Calculated properties

| formula | case | method | remark | thermochemical threshold Eth(0 K) [eV] |
|---|---|---|---|---|
| dissociative electron attachment to gas-phase RuH2F2 yielding RuHF2⁻ + H | - | PBE0-D3(BJ)//ωB97X-D3(BJ) | not checked against measurements | 0.47 |
| gas-phase dissociative ionization e⁻ + CH3C≡CH → C2H + CH3⁺ + 2 e⁻ | parent molecule: propyne | B2GP-PLYP-D3(BJ)//ωB97X-D3(BJ) | this method's mean absolute error is over its lab check's limit | 15.26 |
| gas-phase dissociative electron attachment e⁻ + GeMe(OMe)2 → GeMe(OMe)⁻ + OCH3 | - | PBE0-D3(BJ)//ωB97X-D3(BJ) | not checked against measurements | 1.64 |
| the gas-phase dissociative electron attachment e⁻ + PH2(NHtBu) → PH2⁻ + NHtBu | - | B2GP-PLYP-D3(BJ)//ωB97X-D3(BJ) | not checked against measurements | 1.90 |